{"compound": "Al-doped GeO₂ (10^17 cm⁻³) grown at 950 °C with an anion share of 1", "method": "VASP (PBEsol)", "acceptor level above the valence band maximum [eV]": 0.112}